Formula  Symmetry  Theory  Remark  Result  lab value
Y4Al4O11  Pm  r2SCAN meta-GGA  -  gap slope with pressure 7.8 meV/GPa; computed gap slope with log volume -1.46 eV; computed least direct gap slope with log volume -1.65 eV; hydrostatic bulk modulus 188 GPa  -
CrIn<sub>2</sub>F<sub>6</sub>  P-1  r2SCAN+U  -  gap slope with pressure 16.4 meV/GPa; computed gap slope with log volume -0.51 eV; computed least direct gap slope with log volume -0.53 eV; log moment slope with log volume 0.02; hydrostatic bulk modulus 31.3 GPa  -
FeTaNbO6  P42nm  r2SCAN+U  -  gap slope with pressure -14.9 meV/GPa; computed gap slope with log volume 2.96 eV; computed least direct gap slope with log volume 2.77 eV; log moment slope with log volume 0.08; hydrostatic bulk modulus 200 GPa  -
MoGa<sub>2</sub>InO<sub>6</sub>  C2/c  r2SCAN+U  -  gap slope with pressure 18.2 meV/GPa; computed gap slope with log volume -3.09 eV; computed least direct gap slope with log volume -2.59 eV; log moment slope with log volume 0.10; hydrostatic bulk modulus 170 GPa  -
CuCoAs2O7  P1  r2SCAN+U  -  gap slope with pressure -27.4 meV/GPa; computed gap slope with log volume 2.87 eV; computed least direct gap slope with log volume 2.63 eV; log moment slope with log volume 0.20; hydrostatic bulk modulus 105 GPa  -
BaF<sub>3</sub>  R-3m  r2SCAN meta-GGA  -  gap slope with pressure 15.4 meV/GPa; computed gap slope with log volume -1.07 eV; computed least direct gap slope with log volume -1.06 eV; log moment slope with log volume 0.07; hydrostatic bulk modulus 69.3 GPa  -
ScCuSrSe<sub>3</sub>  Cmcm  r2SCAN meta-GGA  -  gap slope with pressure -15.8 meV/GPa; computed gap slope with log volume 0.89 eV; computed least direct gap slope with log volume -0.15 eV; hydrostatic bulk modulus 56.1 GPa  -
ilmenite NbLiO<sub>3</sub>  -  r2SCAN meta-GGA  -  gap slope with pressure -4.3 meV/GPa; computed gap slope with log volume 0.35 eV; computed least direct gap slope with log volume 0.40 eV; hydrostatic bulk modulus 83.3 GPa  NbLiO3 (R3c): bulk modulus = 112 GPa
MgBeTe2  Pmn21  r2SCAN+rVV10  -  gap slope with pressure -59.0 meV/GPa; computed gap slope with log volume 2.79 eV; computed least direct gap slope with log volume 2.79 eV; hydrostatic bulk modulus 47.2 GPa  -
BaHfAs<sub>2</sub>O<sub>8</sub>  C2/m  r2SCAN meta-GGA  -  gap slope with pressure 31.3 meV/GPa; computed gap slope with log volume -1.37 eV; hydrostatic bulk modulus 43.8 GPa  -
chalcopyrite GaInSb<sub>2</sub>  -  r2SCAN+rVV10  -  gap slope with pressure 135 meV/GPa; computed gap slope with log volume -6.86 eV; computed least direct gap slope with log volume -6.86 eV; hydrostatic bulk modulus 50.7 GPa  Ga0.5In0.5Sb (alloy, F-43m): pressure slope of the gap = 160 meV/GPa
SnCrAgSe<sub>4</sub>  Imma  r2SCAN meta-GGA  -  gap slope with pressure 12.5 meV/GPa; computed gap slope with log volume -0.81 eV; computed least direct gap slope with log volume -0.81 eV; log moment slope with log volume 0.55; hydrostatic bulk modulus 64.8 GPa  -
Bi<sub>3</sub>AsTe<sub>3</sub>  P2<sub>1</sub>/m  r2SCAN+rVV10  -  gap slope with pressure -106 meV/GPa; computed gap slope with log volume 3.00 eV; computed least direct gap slope with log volume 2.12 eV; hydrostatic bulk modulus 28.2 GPa  -
V<sub>4</sub>Bi<sub>3</sub>LaO<sub>16</sub>  C222  r2SCAN meta-GGA  -  gap slope with pressure -30.6 meV/GPa; computed gap slope with log volume 3.61 eV; hydrostatic bulk modulus 118 GPa  -
Ta<sub>2</sub>SrN<sub>4</sub>  Cmcm  r2SCAN meta-GGA  -  gap slope with pressure -16.5 meV/GPa; computed gap slope with log volume 3.41 eV; computed least direct gap slope with log volume 3.01 eV; hydrostatic bulk modulus 207 GPa  -
Ge2SiF8  C2/m  r2SCAN+rVV10  -  gap slope with pressure -20.2 meV/GPa; computed gap slope with log volume 0.41 eV; computed least direct gap slope with log volume 0.20 eV; hydrostatic bulk modulus 20.4 GPa  -
Sr<sub>2</sub>ZnSe<sub>3</sub>O<sub>9</sub>  P-1  r2SCAN meta-GGA  -  gap slope with pressure -26.1 meV/GPa; computed gap slope with log volume 1.20 eV; hydrostatic bulk modulus 46.2 GPa  -
AlInSe<sub>3</sub>  P6<sub>1</sub>  r2SCAN+rVV10  -  gap slope with pressure -16.3 meV/GPa; computed gap slope with log volume 0.54 eV; computed least direct gap slope with log volume -1.53 eV; hydrostatic bulk modulus 33.2 GPa  -
CeK<sub>2</sub>Si<sub>6</sub>O<sub>15</sub>  C2/c  r2SCAN meta-GGA  -  gap slope with pressure 59.6 meV/GPa; computed gap slope with log volume -2.69 eV; computed least direct gap slope with log volume -2.69 eV; hydrostatic bulk modulus 45.0 GPa  -
C<sub>18</sub>H<sub>22</sub>N<sub>2</sub>O<sub>6</sub>  C2  r2SCAN+rVV10  -  gap slope with pressure -90.5 meV/GPa; computed gap slope with log volume 1.04 eV; computed least direct gap slope with log volume 0.68 eV; hydrostatic bulk modulus 11.5 GPa  -
BaLa2Se4  I-42d  r2SCAN+rVV10  -  gap slope with pressure -16.3 meV/GPa; computed gap slope with log volume 0.95 eV; computed least direct gap slope with log volume 0.58 eV; hydrostatic bulk modulus 58.4 GPa  -
Pr5C2Cl9  P-1  r2SCAN meta-GGA  4f levels left out  gap slope with pressure -52.4 meV/GPa; computed gap slope with log volume 1.89 eV; computed least direct gap slope with log volume 1.87 eV; hydrostatic bulk modulus 36.1 GPa  -
Sc<sub>2</sub>MnCoO<sub>6</sub>  P2<sub>1</sub>/c  r2SCAN+U  -  gap slope with pressure 15.0 meV/GPa; computed gap slope with log volume -2.67 eV; computed least direct gap slope with log volume -3.49 eV; log moment slope with log volume 0.18; hydrostatic bulk modulus 178 GPa  -
CaBa<sub>2</sub>Te<sub>3</sub>  P-3m1  r2SCAN+rVV10  -  gap slope with pressure -65.5 meV/GPa; computed gap slope with log volume 2.30 eV; computed least direct gap slope with log volume 1.91 eV; hydrostatic bulk modulus 35.0 GPa  -